With PET-MAD-S 1.6 (machine-learned potential), we obtain for Ta2Ir (I4/mmm) (remark: doubtful: the cell is unstable against strain in DFT) a c$_{11}$ of 247.8 GPa, a c$_{12}$ of 270.3 GPa, a c$_{13}$ of 171.9 GPa, a c$_{33}$ of 326.9 GPa and a c$_{44}$ of 103.2 GPa.